{"compound": "LiAl(CN₂)₂", "space_group": "Pbcn, No. 60", "method": "r²SCAN", "mean Li Bader volume [Å^3]": 3.3, "mean Al Bader volume [Å^3]": 3.5, "mean C Bader volume [Å^3]": 5.7, "mean N Bader volume [Å^3]": 15.2}
{"compound": "MgNb₃Ru₄", "space_group": "I4/mmm, No. 139", "method": "r²SCAN", "mean Mg Bader volume [Å^3]": 4.9, "mean Nb Bader volume [Å^3]": 13.2, "mean Ru Bader volume [Å^3]": 19.7}
{"compound": "RbTlRhCl6", "space_group": "P312", "method": "r2SCAN+rVV10", "mean Rb Bader volume [Å^3]": 28.5, "mean Tl Bader volume [Å^3]": 25.4, "mean Rh Bader volume [Å^3]": 13.0, "mean Cl Bader volume [Å^3]": 31.8}
{"compound": "Mn₄Ni₅Si₃", "space_group": "Amm2, No. 38", "method": "r²SCAN", "mean Mn Bader volume [Å^3]": 11.1, "mean Ni Bader volume [Å^3]": 12.2, "mean Si Bader volume [Å^3]": 12.9}
{"compound": "RbNaThSe3", "space_group": "P21/m", "method": "r2SCAN+rVV10", "mean Rb Bader volume [Å^3]": 27.6, "mean Na Bader volume [Å^3]": 10.5, "mean Th Bader volume [Å^3]": 22.6, "mean Se Bader volume [Å^3]": 40.8}
{"compound": "Tl2SnS2", "space_group": "P21/c", "method": "r2SCAN+rVV10", "mean Tl Bader volume [Å^3]": 29.8, "mean Sn Bader volume [Å^3]": 23.9, "mean S Bader volume [Å^3]": 27.6}
{"compound": "BaMnP₂Se₈", "space_group": "P-3, No. 147", "method": "r2SCAN+rVV10", "mean Ba Bader volume [Å^3]": 27.3, "mean Mn Bader volume [Å^3]": 10.6, "mean P Bader volume [Å^3]": 15.3, "mean Se Bader volume [Å^3]": 28.2}
{"compound": "BiZr4Te3", "space_group": "Pmmn", "method": "r2SCAN+rVV10", "mean Bi Bader volume [Å^3]": 34.1, "mean Zr Bader volume [Å^3]": 17.9, "mean Te Bader volume [Å^3]": 33.3}
{"compound": "Tl₄VSe₄", "space_group": "I-42m, No. 121", "method": "r2SCAN+rVV10", "mean Tl Bader volume [Å^3]": 34.8, "mean V Bader volume [Å^3]": 11.8, "mean Se Bader volume [Å^3]": 38.6}
{"compound": "La₈Co₃Rh", "space_group": "Cm, No. 8", "method": "r²SCAN", "mean La Bader volume [Å^3]": 36.0, "mean Co Bader volume [Å^3]": 26.1, "mean Rh Bader volume [Å^3]": 32.3}
{"compound": "AuIn₇", "space_group": "Fm-3m, No. 225", "method": "r²SCAN", "mean Au Bader volume [Å^3]": 27.4, "mean In Bader volume [Å^3]": 24.3}
{"compound": "ZnAl2Te2Se2", "space_group": "P1", "method": "r2SCAN+rVV10", "mean Zn Bader volume [Å^3]": 15.8, "mean Al Bader volume [Å^3]": 7.3, "mean Te Bader volume [Å^3]": 43.1, "mean Se Bader volume [Å^3]": 36.4}
{"compound": "ScNi₂Ga₂", "space_group": "I4/mmm, No. 139", "method": "r²SCAN", "mean Sc Bader volume [Å^3]": 11.6, "mean Ni Bader volume [Å^3]": 15.5, "mean Ga Bader volume [Å^3]": 15.8}
{"compound": "LaCoAl", "space_group": "C2/m", "method": "r²SCAN", "mean La Bader volume [Å^3]": 22.8, "mean Co Bader volume [Å^3]": 20.8, "mean Al Bader volume [Å^3]": 16.9}
{"compound": "Hf4Nb2Sn3C3", "space_group": "C2/c", "method": "r²SCAN", "mean Hf Bader volume [Å^3]": 13.5, "mean Nb Bader volume [Å^3]": 14.7, "mean Sn Bader volume [Å^3]": 25.9, "mean C Bader volume [Å^3]": 13.2}
{"compound": "Ti₂Ta₂Mo₃", "space_group": "C2/m, No. 12", "method": "r²SCAN", "mean Ti Bader volume [Å^3]": 10.8, "mean Ta Bader volume [Å^3]": 17.9, "mean Mo Bader volume [Å^3]": 19.3}
{"compound": "β-HfNBr", "space_group": "R-3m", "method": "r2SCAN+rVV10", "mean Hf Bader volume [Å^3]": 11.2, "mean N Bader volume [Å^3]": 13.1, "mean Br Bader volume [Å^3]": 30.7}
{"compound": "Hf₂Ti₄In₂C", "space_group": "Immm, No. 71", "method": "r²SCAN", "mean Hf Bader volume [Å^3]": 18.5, "mean Ti Bader volume [Å^3]": 13.1, "mean In Bader volume [Å^3]": 27.8, "mean C Bader volume [Å^3]": 14.1}
{"compound": "LaPd₂Cu", "space_group": "R-3m, No. 166", "method": "r²SCAN", "mean La Bader volume [Å^3]": 21.8, "mean Pd Bader volume [Å^3]": 21.2, "mean Cu Bader volume [Å^3]": 15.4}
{"compound": "ScCoIr₂B", "space_group": "P4/mmm, No. 123", "method": "r²SCAN", "mean Sc Bader volume [Å^3]": 9.7, "mean Co Bader volume [Å^3]": 11.9, "mean Ir Bader volume [Å^3]": 19.4, "mean B Bader volume [Å^3]": 6.1}
{"compound": "Nb2Pt3S8", "space_group": "Pbam", "method": "r²SCAN", "mean Pt Bader volume [Å^3]": 18.3, "mean Nb Bader volume [Å^3]": 11.7, "mean S Bader volume [Å^3]": 23.6}
{"compound": "LiTl", "space_group": "Pm-3m", "method": "r²SCAN", "mean Li Bader volume [Å^3]": 3.9, "mean Tl Bader volume [Å^3]": 37.0}
{"compound": "WAl6Ge", "space_group": "Pm-3", "method": "r²SCAN", "mean W Bader volume [Å^3]": 30.6, "mean Al Bader volume [Å^3]": 11.7, "mean Ge Bader volume [Å^3]": 24.2}
{"compound": "CaIr₂In₃", "space_group": "Cmcm, No. 63", "method": "r²SCAN", "mean Ca Bader volume [Å^3]": 14.5, "mean Ir Bader volume [Å^3]": 24.4, "mean In Bader volume [Å^3]": 21.2}